Relaxed structures from a DFT study of Sc in place of Zn at the 180° domain wall on (21-30) in wurtzite ZnO

They can include metastable forms and reference structures, such as a clean host or a free molecule. Learned potentials proposed many of the starting structures, and made any amorphous part.

The defect with the wall at one place (O108ScZn107, charge +1), relaxed in r2SCAN+rVV10:
216
Lattice="10.3901 0 0 0 8.5351 0 -0.0003 3.0373 28.6637" pbc="T T T"
O 2.866 0.245 0.388
O 8.062 0.245 0.388
Zn 4.894 0.253 0.395
Zn 10.089 0.252 0.394
O 0.27 2.061 0.748
Zn 2.298 2.053 0.755
O 5.464 2.062 0.751
Zn 7.492 2.052 0.754
O 2.868 5.738 1.464
Zn 4.893 5.738 1.472
O 8.063 5.738 1.462
Zn 10.089 5.738 1.469
O 0.294 7.562 1.79
Zn 2.267 7.559 1.78
O 5.488 7.563 1.793
Zn 7.461 7.559 1.778
O 2.89 2.687 2.502
Zn 4.861 2.685 2.491
O 8.085 2.687 2.5
Zn 10.056 2.685 2.487
Zn 2.267 4.513 2.846
Zn 7.46 4.513 2.842
O 0.295 4.507 2.853
O 5.489 4.508 2.86
Zn 4.859 8.176 3.548
O 8.085 8.174 3.55
Zn 10.054 8.175 3.545
O 2.889 8.175 3.552
O 0.293 1.464 3.902
Zn 2.264 1.464 3.901
O 5.487 1.466 3.909
Zn 7.457 1.463 3.898
O 2.891 5.122 4.617
Zn 4.86 5.122 4.612
O 8.085 5.122 4.613
Zn 10.055 5.122 4.602
Zn 2.266 6.952 4.945
Zn 7.46 6.952 4.942
O 0.294 6.95 4.954
O 5.488 6.952 4.959
Zn 10.056 2.072 5.648
O 2.89 2.075 5.67
Zn 4.861 2.075 5.658
O 8.085 2.075 5.665
O 0.295 3.899 6.012
Zn 2.267 3.903 6.011
O 5.485 3.902 6.029
Zn 7.456 3.901 6.002
O 2.889 7.562 6.72
Zn 4.86 7.561 6.706
O 8.084 7.561 6.715
Zn 10.056 7.558 6.7
O 0.291 0.85 7.065
Zn 2.262 0.853 7.06
O 5.486 0.854 7.078
Zn 7.457 0.852 7.054
Zn 10.052 4.512 7.749
O 2.888 4.513 7.789
Zn 4.859 4.515 7.775
O 8.081 4.511 7.777
O 0.288 6.337 8.122
Zn 2.259 6.343 8.106
O 5.482 6.345 8.131
Zn 7.452 6.339 8.099
O 2.883 1.461 8.837
Zn 4.853 1.466 8.817
O 8.078 1.462 8.832
Zn 10.048 1.463 8.801
O 0.294 3.288 9.17
Zn 2.265 3.287 9.169
O 5.47 3.292 9.204
Zn 7.437 3.285 9.151
Zn 10.05 6.945 9.864
O 2.882 6.952 9.887
Zn 4.854 6.954 9.878
O 8.081 6.952 9.876
O 0.298 8.771 10.218
Zn 2.271 8.778 10.234
Zn 7.436 8.769 10.212
O 5.467 8.784 10.252
O 8.075 3.912 10.925
Zn 10.035 3.942 10.873
O 2.877 3.892 10.968
Zn 4.86 3.904 10.96
Zn 7.465 5.731 11.243
O 0.264 5.736 11.293
Zn 2.296 5.727 11.257
O 5.444 5.73 11.286
Zn 10.06 9.376 11.923
O 2.854 9.404 12.008
Zn 4.896 9.423 11.989
O 8.051 9.382 11.973
O 0.211 2.684 12.307
Zn 2.285 2.666 12.326
Zn 7.5 2.665 12.286
O 5.492 2.696 12.379
O 2.336 6.323 13.143
O 7.52 6.346 13.12
Zn 0.315 6.418 13.12
Zn 5.485 6.355 13.134
Zn 2.909 8.136 13.506
O 4.929 8.164 13.502
Zn 8.08 8.156 13.495
O 10.123 8.207 13.508
Sc 0.159 3.299 14.193
O 2.197 3.3 14.229
Zn 5.618 3.304 14.226
O 7.746 3.278 14.171
Zn 2.965 5.111 14.533
O 4.936 5.097 14.538
Zn 8.088 5.181 14.541
O 10.105 5.197 14.551
O 2.326 8.79 15.249
Zn 5.527 8.778 15.25
Zn 0.362 8.737 15.276
O 7.503 8.76 15.251
Zn 2.968 2.076 15.603
O 4.938 2.097 15.584
Zn 8.095 2.027 15.657
O 10.105 2.037 15.655
O 2.33 5.726 16.288
Zn 5.53 5.739 16.324
O 7.504 5.724 16.309
Zn 0.37 5.762 16.36
Zn 2.948 7.559 16.672
O 4.915 7.566 16.656
Zn 8.127 7.55 16.685
O 10.101 7.563 16.679
Zn 0.366 2.672 17.441
O 2.328 2.676 17.351
Zn 5.529 2.685 17.391
O 7.503 2.678 17.376
Zn 2.943 4.511 17.726
O 4.911 4.514 17.71
Zn 8.134 4.507 17.731
O 10.111 4.502 17.699
O 2.309 8.164 18.413
Zn 5.533 8.166 18.438
O 7.504 8.166 18.422
Zn 0.34 8.168 18.457
Zn 2.938 9.99 18.788
O 4.907 9.994 18.77
Zn 8.124 9.99 18.805
O 10.096 9.991 18.792
Zn 0.333 5.116 19.493
O 2.303 5.116 19.464
Zn 5.532 5.12 19.49
O 7.505 5.116 19.47
Zn 2.931 6.944 19.84
O 4.902 6.945 19.824
Zn 8.123 6.944 19.847
O 10.095 6.94 19.83
O 2.304 10.603 20.527
O 7.495 10.604 20.541
Zn 0.334 10.602 20.57
Zn 5.524 10.604 20.551
Zn 2.929 3.898 20.89
O 4.899 3.898 20.875
Zn 8.122 3.897 20.897
O 10.094 3.896 20.878
Zn 0.329 7.552 21.605
O 2.3 7.555 21.582
Zn 5.522 7.555 21.601
O 7.494 7.555 21.588
O 4.896 9.383 21.94
O 10.09 9.377 21.947
Zn 2.925 9.382 21.953
Zn 8.119 9.381 21.959
O 2.299 4.507 22.635
O 7.493 4.508 22.64
Zn 0.328 4.506 22.653
Zn 5.522 4.506 22.65
Zn 2.925 6.335 23.002
O 4.896 6.333 22.992
Zn 8.119 6.335 23.006
O 10.09 6.331 22.995
Zn 0.326 9.99 23.719
O 2.298 9.992 23.7
Zn 5.52 9.992 23.714
O 7.492 9.992 23.706
Zn 2.926 3.287 24.049
O 4.896 3.287 24.043
O 10.091 3.286 24.044
Zn 8.121 3.286 24.052
Zn 0.329 6.944 24.761
O 2.299 6.942 24.751
Zn 5.523 6.945 24.759
O 7.493 6.943 24.754
Zn 2.928 8.768 25.111
O 4.897 8.769 25.108
Zn 8.122 8.767 25.114
O 10.092 8.768 25.11
Zn 0.326 3.895 25.814
O 2.298 3.9 25.801
Zn 5.521 3.895 25.814
O 7.492 3.9 25.803
Zn 2.926 5.723 26.169
O 4.896 5.722 26.158
Zn 8.121 5.723 26.17
O 10.091 5.72 26.158
Zn 0.326 9.384 26.881
O 2.299 9.381 26.867
Zn 5.52 9.384 26.88
O 7.493 9.381 26.869
Zn 2.894 11.205 27.188
O 4.919 11.206 27.196
Zn 8.088 11.205 27.188
O 10.114 11.205 27.195
O 2.323 6.346 27.909
O 7.517 6.346 27.91
Zn 0.295 6.355 27.904
Zn 5.489 6.355 27.905
Zn 2.894 8.156 28.265
O 4.921 8.163 28.272
Zn 8.088 8.155 28.264
O 10.115 8.162 28.27

The defect with the wall at one place (O108ScZn107, charge +1), relaxed in r2SCAN+rVV10:
216
Lattice="10.3901 0 0 0 8.5351 0 -0.0003 3.0373 28.6637" pbc="T T T"
O 2.867 0.246 0.39
O 8.062 0.246 0.389
Zn 4.895 0.252 0.396
Zn 10.09 0.252 0.394
O 0.271 2.061 0.749
Zn 2.299 2.054 0.756
O 5.465 2.062 0.752
Zn 7.493 2.053 0.754
O 2.87 5.739 1.463
Zn 4.895 5.739 1.47
O 8.065 5.739 1.461
Zn 10.09 5.739 1.467
O 0.295 7.562 1.791
Zn 2.268 7.56 1.782
O 5.489 7.563 1.794
Zn 7.463 7.56 1.779
O 2.892 2.688 2.503
Zn 4.863 2.686 2.492
O 8.087 2.688 2.501
Zn 10.058 2.685 2.488
Zn 2.269 4.514 2.844
Zn 7.462 4.514 2.84
O 0.297 4.508 2.851
O 5.491 4.51 2.858
Zn 4.861 8.177 3.549
Zn 10.056 8.175 3.545
O 2.892 8.175 3.554
O 8.087 8.175 3.551
O 0.296 1.465 3.903
Zn 2.266 1.465 3.902
O 5.489 1.467 3.91
Zn 7.46 1.464 3.898
O 2.894 5.125 4.615
Zn 4.863 5.125 4.609
O 8.088 5.125 4.61
Zn 10.058 5.125 4.599
Zn 2.269 6.954 4.949
Zn 7.463 6.954 4.945
O 0.297 6.952 4.956
O 5.49 6.954 4.961
Zn 10.059 2.073 5.65
O 2.893 2.076 5.671
Zn 4.864 2.075 5.659
O 8.088 2.076 5.666
O 0.298 3.9 6.007
Zn 2.269 3.904 6.007
O 5.489 3.904 6.024
Zn 7.459 3.903 5.997
O 2.892 7.563 6.725
Zn 4.864 7.564 6.709
O 8.088 7.563 6.718
Zn 10.059 7.561 6.702
O 0.294 0.853 7.069
Zn 2.266 0.855 7.063
O 5.489 0.856 7.081
Zn 7.461 0.854 7.056
Zn 10.055 4.515 7.742
O 2.891 4.517 7.782
Zn 4.862 4.518 7.768
O 8.085 4.515 7.77
O 0.293 6.338 8.124
Zn 2.265 6.344 8.115
O 5.486 6.346 8.135
Zn 7.456 6.342 8.105
O 2.887 1.464 8.842
Zn 4.858 1.465 8.823
O 8.081 1.466 8.835
Zn 10.053 1.464 8.809
Zn 7.44 3.292 9.144
O 0.299 3.293 9.161
Zn 2.27 3.294 9.165
O 5.472 3.297 9.196
O 2.88 6.946 9.898
Zn 4.852 6.957 9.876
O 8.082 6.95 9.882
Zn 10.051 6.951 9.858
O 0.295 8.774 10.227
Zn 2.267 8.775 10.227
Zn 7.436 8.77 10.206
O 5.469 8.785 10.257
Zn 4.859 3.904 10.949
O 8.076 3.92 10.915
Zn 10.035 3.941 10.861
O 2.878 3.901 10.961
O 0.282 5.739 11.309
Zn 2.259 5.735 11.298
O 5.472 5.733 11.301
Zn 7.438 5.738 11.272
O 2.877 9.396 12.018
Zn 4.859 9.406 12.011
O 8.076 9.373 11.987
Zn 10.039 9.356 11.957
O 0.212 2.684 12.29
Zn 2.28 2.669 12.306
Zn 7.5 2.667 12.264
O 5.493 2.69 12.359
Zn 4.892 6.365 13.038
O 8.046 6.365 13.032
Zn 10.058 6.436 13.011
O 2.862 6.33 13.064
Zn 2.314 8.149 13.405
O 0.276 8.218 13.416
O 5.436 8.179 13.418
Zn 7.457 8.178 13.385
Sc 0.152 3.301 14.178
O 2.195 3.291 14.215
Zn 5.61 3.301 14.203
O 7.748 3.279 14.152
O 4.962 5.085 14.548
Zn 2.935 5.082 14.571
Zn 8.034 5.17 14.557
O 10.128 5.185 14.559
Zn 0.333 8.742 15.308
O 2.349 8.787 15.264
Zn 5.485 8.781 15.285
O 7.518 8.761 15.259
Zn 8.088 2.024 15.642
O 10.101 2.04 15.648
Zn 2.963 2.069 15.595
O 4.935 2.101 15.576
O 2.323 5.721 16.298
Zn 5.521 5.733 16.321
O 7.498 5.724 16.312
Zn 0.359 5.756 16.351
Zn 2.939 7.556 16.671
O 4.907 7.558 16.665
Zn 8.119 7.555 16.676
O 10.094 7.557 16.685
O 2.325 2.676 17.346
Zn 0.363 2.675 17.436
Zn 5.527 2.688 17.386
O 7.501 2.68 17.366
Zn 2.94 4.505 17.737
O 4.907 4.513 17.716
Zn 8.133 4.504 17.733
O 10.107 4.502 17.703
O 2.305 8.16 18.417
Zn 5.532 8.164 18.445
O 7.502 8.164 18.422
Zn 0.338 8.166 18.463
Zn 2.935 9.987 18.783
O 4.904 9.994 18.763
Zn 8.12 9.99 18.796
O 10.093 9.991 18.787
Zn 0.329 5.115 19.495
O 2.299 5.115 19.47
Zn 5.53 5.119 19.494
O 7.502 5.115 19.471
Zn 2.928 6.942 19.844
O 4.899 6.944 19.828
Zn 8.12 6.944 19.847
O 10.092 6.938 19.833
O 2.301 10.601 20.524
Zn 5.521 10.602 20.547
O 7.492 10.602 20.534
Zn 0.331 10.601 20.566
Zn 2.926 3.895 20.893
O 4.896 3.896 20.877
Zn 8.119 3.895 20.897
O 10.09 3.893 20.879
Zn 0.326 7.551 21.608
O 2.297 7.554 21.586
Zn 5.52 7.555 21.604
O 7.491 7.554 21.589
O 4.894 9.383 21.937
O 10.088 9.377 21.945
Zn 2.923 9.382 21.951
Zn 8.116 9.382 21.956
O 2.296 4.505 22.637
O 7.491 4.506 22.64
Zn 0.325 4.505 22.653
Zn 5.519 4.505 22.651
Zn 2.922 6.333 23.004
O 4.893 6.332 22.993
Zn 8.117 6.333 23.007
O 10.088 6.33 22.996
Zn 0.324 9.99 23.717
O 2.296 9.991 23.699
Zn 5.518 9.991 23.712
O 7.49 9.992 23.703
O 4.894 3.285 24.045
O 10.089 3.284 24.045
Zn 2.924 3.285 24.051
Zn 8.119 3.285 24.052
Zn 0.327 6.943 24.762
O 2.297 6.942 24.753
Zn 5.521 6.944 24.76
O 7.492 6.942 24.755
Zn 2.926 8.768 25.11
O 4.895 8.769 25.107
Zn 8.12 8.767 25.112
O 10.09 8.767 25.109
Zn 0.325 3.894 25.815
O 2.296 3.899 25.802
Zn 5.519 3.895 25.815
O 7.491 3.899 25.803
Zn 2.925 5.723 26.17
O 4.895 5.721 26.159
Zn 8.12 5.722 26.17
O 10.09 5.72 26.16
Zn 0.326 9.384 26.879
O 2.299 9.381 26.867
Zn 5.519 9.384 26.878
O 7.492 9.382 26.867
Zn 2.893 11.205 27.19
O 4.918 11.205 27.197
Zn 8.087 11.205 27.189
O 10.113 11.204 27.196
O 2.323 6.347 27.911
O 7.516 6.346 27.91
Zn 0.295 6.354 27.905
Zn 5.489 6.355 27.905
Zn 2.893 8.157 28.264
O 4.921 8.163 28.271
Zn 8.087 8.156 28.262
O 10.115 8.162 28.268

The defect with the wall at one place (O108ScZn107, charge +1), relaxed in r2SCAN+rVV10:
216
Lattice="10.3901 0 0 0 8.5351 0 -0.0003 3.0373 28.6637" pbc="T T T"
O 2.871 0.245 0.393
O 8.065 0.245 0.393
Zn 4.899 0.252 0.398
Zn 10.092 0.252 0.399
O 0.274 2.061 0.751
Zn 2.302 2.053 0.756
O 5.469 2.062 0.752
Zn 7.496 2.053 0.756
O 2.874 5.739 1.465
Zn 4.899 5.739 1.473
O 8.067 5.738 1.466
Zn 10.092 5.739 1.472
O 0.298 7.562 1.795
Zn 2.271 7.559 1.782
O 5.493 7.563 1.796
Zn 7.466 7.559 1.784
O 2.896 2.687 2.502
Zn 4.866 2.686 2.492
O 8.09 2.687 2.504
Zn 10.061 2.686 2.49
Zn 2.271 4.513 2.844
Zn 7.465 4.513 2.847
O 0.3 4.508 2.857
O 5.494 4.509 2.86
O 2.895 8.174 3.555
Zn 4.864 8.176 3.552
O 8.089 8.174 3.557
Zn 10.059 8.175 3.55
O 0.298 1.465 3.905
Zn 2.268 1.463 3.899
O 5.493 1.466 3.909
Zn 7.463 1.464 3.902
O 2.897 5.124 4.614
Zn 4.866 5.124 4.611
O 8.09 5.122 4.619
Zn 10.06 5.123 4.605
Zn 2.271 6.952 4.948
O 0.299 6.95 4.96
O 5.494 6.952 4.963
Zn 7.466 6.952 4.951
O 2.897 2.076 5.666
Zn 4.868 2.076 5.657
O 8.09 2.077 5.67
Zn 10.061 2.073 5.651
O 0.299 3.9 6.015
Zn 2.271 3.903 6.004
O 5.493 3.903 6.026
Zn 7.464 3.904 6.012
O 2.896 7.561 6.722
Zn 4.867 7.561 6.711
O 8.09 7.561 6.727
Zn 10.062 7.559 6.708
O 0.298 0.852 7.068
Zn 2.269 0.854 7.054
O 5.492 0.855 7.076
Zn 7.463 0.854 7.06
O 2.895 4.515 7.777
Zn 4.866 4.516 7.769
O 8.086 4.514 7.789
Zn 10.056 4.515 7.75
O 0.295 6.338 8.132
Zn 2.268 6.341 8.111
O 5.489 6.345 8.138
Zn 7.46 6.344 8.118
O 2.888 1.466 8.832
Zn 4.859 1.466 8.817
O 8.086 1.466 8.837
Zn 10.056 1.463 8.805
O 0.292 3.293 9.175
Zn 2.265 3.294 9.158
O 5.483 3.293 9.195
Zn 7.452 3.29 9.171
O 2.884 6.944 9.893
Zn 10.054 6.944 9.871
Zn 4.857 6.956 9.88
O 8.084 6.953 9.9
O 0.29 8.774 10.227
Zn 2.261 8.772 10.208
O 5.48 8.787 10.245
Zn 7.447 8.781 10.218
O 2.887 3.909 10.939
Zn 4.862 3.915 10.931
Zn 10.026 3.927 10.88
O 8.063 3.896 10.96
O 0.275 5.73 11.321
Zn 2.249 5.732 11.282
O 5.477 5.737 11.306
Zn 7.443 5.733 11.28
O 2.891 9.382 11.988
Zn 4.867 9.387 11.996
O 8.063 9.405 12.004
Zn 10.028 9.365 11.952
O 0.285 2.675 12.3
Zn 2.292 2.663 12.29
O 5.45 2.699 12.391
Zn 7.42 2.686 12.357
O 2.885 6.342 13.055
O 8.069 6.331 13.065
Zn 4.865 6.355 13.06
Zn 10.036 6.402 13.053
O 0.26 8.209 13.398
Zn 2.296 8.172 13.376
O 5.455 8.173 13.404
Zn 7.474 8.16 13.375
O 2.635 3.279 14.139
Zn 4.774 3.318 14.103
O 8.194 3.317 14.088
Sc 10.238 3.313 14.128
Zn 7.452 5.105 14.445
O 5.423 5.1 14.465
O 0.264 5.199 14.493
Zn 2.357 5.182 14.492
O 7.535 8.788 15.239
Zn 0.317 8.729 15.289
O 2.331 8.743 15.253
Zn 5.494 8.802 15.262
Zn 8.104 2.038 15.633
O 4.888 2.077 15.6
Zn 2.878 2.012 15.666
O 10.178 2.043 15.656
O 2.347 5.731 16.345
Zn 5.499 5.738 16.344
O 7.523 5.72 16.297
Zn 0.339 5.767 16.408
Zn 8.107 7.546 16.648
Zn 2.956 7.559 16.681
O 4.923 7.568 16.651
O 10.085 7.566 16.686
O 7.509 2.681 17.343
O 2.312 2.676 17.39
Zn 5.53 2.683 17.36
Zn 0.353 2.677 17.456
Zn 2.95 4.499 17.748
O 4.916 4.506 17.718
Zn 8.12 4.516 17.72
O 10.098 4.501 17.72
O 2.309 8.168 18.422
Zn 5.539 8.17 18.438
O 7.507 8.163 18.406
Zn 0.34 8.174 18.463
Zn 2.949 9.985 18.811
O 4.917 10 18.763
Zn 8.115 9.99 18.787
O 10.087 9.99 18.801
Zn 0.334 5.116 19.51
O 2.303 5.115 19.482
Zn 5.535 5.119 19.498
O 7.505 5.115 19.47
Zn 2.931 6.943 19.845
O 4.902 6.947 19.82
Zn 8.124 6.947 19.836
O 10.096 6.941 19.832
O 2.303 10.602 20.542
Zn 5.526 10.605 20.548
O 7.497 10.604 20.529
Zn 0.332 10.6 20.575
Zn 2.929 3.897 20.904
O 4.9 3.897 20.881
Zn 8.122 3.896 20.896
O 10.094 3.894 20.889
Zn 0.329 7.552 21.609
O 2.301 7.554 21.589
Zn 5.524 7.555 21.599
O 7.495 7.554 21.582
O 4.899 9.383 21.938
Zn 2.928 9.38 21.962
Zn 8.118 9.382 21.953
O 10.09 9.376 21.953
O 2.299 4.507 22.647
O 7.495 4.507 22.64
Zn 0.329 4.506 22.662
Zn 5.524 4.506 22.655
Zn 2.927 6.335 23.008
O 4.898 6.335 22.992
Zn 8.12 6.335 23.003
O 10.091 6.332 22.998
Zn 0.327 9.99 23.723
O 2.3 9.992 23.708
Zn 5.522 9.991 23.713
O 7.494 9.992 23.703
O 4.898 3.286 24.047
Zn 2.929 3.285 24.057
Zn 8.122 3.285 24.053
O 10.092 3.284 24.051
Zn 0.331 6.944 24.764
O 2.301 6.943 24.756
Zn 5.526 6.945 24.76
O 7.496 6.942 24.753
Zn 2.931 8.767 25.116
O 4.9 8.77 25.109
Zn 8.124 8.768 25.113
O 10.093 8.767 25.115
Zn 0.329 3.895 25.82
O 2.3 3.9 25.808
Zn 5.524 3.895 25.817
O 7.495 3.899 25.805
Zn 2.929 5.723 26.172
O 4.9 5.722 26.16
Zn 8.123 5.723 26.17
O 10.094 5.72 26.162
Zn 0.329 9.384 26.884
O 2.302 9.381 26.872
Zn 5.524 9.384 26.881
O 7.497 9.381 26.87
Zn 2.897 11.205 27.192
O 4.923 11.205 27.2
Zn 8.091 11.205 27.192
O 10.117 11.204 27.201
O 2.326 6.346 27.912
O 7.521 6.346 27.911
Zn 0.298 6.355 27.907
Zn 5.494 6.355 27.906
Zn 2.898 8.155 28.267
O 4.925 8.163 28.273
Zn 8.091 8.156 28.266
O 10.118 8.162 28.274

The defect with the wall at one place (O108ScZn107, charge +1), relaxed in r2SCAN+rVV10:
216
Lattice="10.3901 0 0 0 8.5351 0 -0.0003 3.0373 28.6637" pbc="T T T"
O 2.871 0.245 0.391
O 8.065 0.245 0.391
Zn 4.898 0.253 0.398
Zn 10.093 0.252 0.397
O 0.273 2.062 0.752
Zn 2.301 2.052 0.757
O 5.469 2.063 0.753
Zn 7.496 2.052 0.757
O 2.872 5.739 1.465
Zn 4.897 5.739 1.474
O 8.066 5.738 1.466
Zn 10.091 5.739 1.473
O 0.296 7.562 1.794
Zn 2.269 7.559 1.781
O 5.491 7.563 1.796
Zn 7.464 7.559 1.782
O 2.893 2.687 2.503
Zn 4.863 2.686 2.492
O 8.087 2.687 2.505
Zn 10.058 2.685 2.49
Zn 2.268 4.513 2.845
Zn 7.462 4.513 2.848
O 0.296 4.508 2.858
O 5.491 4.508 2.862
Zn 10.054 8.175 3.549
O 2.89 8.174 3.553
Zn 4.86 8.176 3.55
O 8.085 8.174 3.555
O 0.293 1.465 3.907
Zn 2.264 1.463 3.9
O 5.488 1.466 3.91
Zn 7.458 1.464 3.904
O 2.891 5.123 4.616
Zn 4.861 5.123 4.612
O 8.085 5.122 4.62
Zn 10.054 5.122 4.607
Zn 2.265 6.952 4.946
Zn 7.46 6.953 4.95
O 0.293 6.95 4.959
O 5.488 6.952 4.962
O 2.89 2.075 5.668
Zn 4.861 2.075 5.658
O 8.084 2.075 5.673
Zn 10.055 2.072 5.653
O 0.293 3.899 6.018
Zn 2.264 3.902 6.005
O 5.487 3.902 6.026
Zn 7.457 3.903 6.013
O 2.888 7.562 6.72
Zn 4.86 7.562 6.709
O 8.084 7.562 6.725
Zn 10.055 7.559 6.705
O 0.291 0.851 7.072
Zn 2.263 0.853 7.057
O 5.485 0.855 7.079
Zn 7.455 0.854 7.063
O 2.887 4.513 7.778
Zn 4.858 4.514 7.77
O 8.08 4.513 7.79
Zn 10.05 4.513 7.755
O 0.288 6.338 8.129
Zn 2.26 6.341 8.107
O 5.482 6.343 8.132
Zn 7.452 6.343 8.114
O 2.882 1.465 8.834
Zn 4.854 1.466 8.821
O 8.076 1.465 8.842
Zn 10.046 1.462 8.808
O 0.285 3.29 9.181
Zn 2.258 3.292 9.16
O 5.476 3.295 9.198
Zn 7.445 3.291 9.174
O 2.877 6.949 9.886
Zn 10.046 6.949 9.865
Zn 4.849 6.955 9.873
O 8.076 6.952 9.893
O 0.283 8.778 10.234
Zn 2.257 8.775 10.216
O 5.473 8.783 10.248
Zn 7.442 8.777 10.226
O 2.868 3.909 10.942
Zn 4.842 3.914 10.934
Zn 10.032 3.924 10.889
O 8.067 3.897 10.965
O 0.269 5.735 11.31
Zn 2.244 5.738 11.275
O 5.471 5.738 11.3
Zn 7.438 5.734 11.275
O 2.869 9.381 11.996
Zn 4.843 9.385 11.992
O 8.065 9.395 12.009
Zn 10.028 9.369 11.956
O 0.274 2.687 12.34
Zn 2.285 2.67 12.311
Zn 7.388 2.669 12.322
O 5.435 2.692 12.376
O 2.87 6.354 13.045
Zn 4.846 6.354 13.046
Zn 10.039 6.394 13.043
O 8.072 6.334 13.055
O 0.277 8.205 13.414
Zn 2.255 8.179 13.413
O 5.476 8.175 13.413
Zn 7.444 8.165 13.412
O 2.794 3.289 14.124
Zn 4.799 3.3 14.134
O 8.078 3.289 14.12
Sc 10.08 3.309 14.137
Zn 7.415 5.133 14.426
O 5.408 5.12 14.459
O 0.266 5.164 14.466
Zn 2.357 5.163 14.465
O 2.855 8.771 15.168
Zn 4.891 8.794 15.161
O 8.065 8.791 15.155
Zn 10.091 8.774 15.182
Zn 7.429 2.035 15.528
O 5.418 2.088 15.528
Zn 2.362 2.042 15.572
O 0.272 2.071 15.557
O 2.348 5.724 16.319
Zn 5.496 5.741 16.337
O 7.526 5.715 16.288
Zn 0.342 5.77 16.375
Zn 2.923 7.537 16.708
Zn 8.085 7.525 16.681
O 4.942 7.557 16.673
O 10.121 7.558 16.688
O 2.35 2.679 17.397
Zn 5.502 2.691 17.419
O 7.528 2.678 17.364
Zn 0.346 2.686 17.468
Zn 2.951 4.506 17.736
O 4.916 4.515 17.72
Zn 8.127 4.502 17.706
O 10.108 4.506 17.701
O 2.313 8.167 18.429
Zn 5.543 8.168 18.438
O 7.513 8.165 18.415
Zn 0.343 8.171 18.451
Zn 2.95 9.984 18.81
O 4.916 9.991 18.785
Zn 8.126 9.995 18.779
O 10.1 9.989 18.795
Zn 0.339 5.121 19.496
O 2.308 5.119 19.474
Zn 5.548 5.125 19.499
O 7.517 5.116 19.46
O 4.911 6.948 19.829
Zn 8.134 6.944 19.842
O 10.104 6.944 19.832
Zn 2.941 6.941 19.853
O 2.309 10.603 20.544
O 7.509 10.601 20.531
Zn 0.34 10.601 20.574
Zn 5.54 10.605 20.563
Zn 2.937 3.898 20.895
O 4.908 3.899 20.878
Zn 8.13 3.897 20.887
O 10.102 3.896 20.878
Zn 0.337 7.552 21.607
O 2.309 7.556 21.591
Zn 5.533 7.556 21.604
O 7.504 7.554 21.585
O 4.906 9.383 21.946
Zn 2.935 9.382 21.964
Zn 8.127 9.382 21.955
O 10.099 9.377 21.952
O 2.307 4.508 22.641
O 7.503 4.506 22.635
Zn 0.336 4.506 22.653
Zn 5.532 4.507 22.653
Zn 2.934 6.334 23.009
O 4.905 6.333 22.995
Zn 8.127 6.333 23.004
O 10.099 6.331 22.997
Zn 0.334 9.99 23.723
O 2.306 9.993 23.71
Zn 5.53 9.992 23.719
O 7.502 9.992 23.704
O 4.904 3.287 24.046
Zn 8.129 3.287 24.05
O 10.099 3.286 24.046
Zn 2.935 3.287 24.053
Zn 0.336 6.943 24.763
O 2.307 6.943 24.757
Zn 5.532 6.944 24.762
O 7.502 6.942 24.754
Zn 2.936 8.767 25.117
O 4.905 8.769 25.112
Zn 8.13 8.767 25.114
O 10.099 8.767 25.114
Zn 0.333 3.895 25.817
O 2.304 3.9 25.805
Zn 5.529 3.896 25.817
O 7.5 3.899 25.802
Zn 2.933 5.723 26.173
O 4.904 5.721 26.161
Zn 8.127 5.723 26.171
O 10.098 5.72 26.161
Zn 0.332 9.384 26.884
O 2.305 9.381 26.872
Zn 5.527 9.385 26.884
O 7.5 9.381 26.87
Zn 2.9 11.205 27.19
O 4.926 11.206 27.199
Zn 8.094 11.205 27.189
O 10.12 11.205 27.199
O 2.328 6.346 27.913
O 7.523 6.345 27.912
Zn 0.3 6.356 27.907
Zn 5.496 6.356 27.907
Zn 2.899 8.155 28.267
O 4.927 8.163 28.275
Zn 8.093 8.155 28.267
O 10.12 8.162 28.274
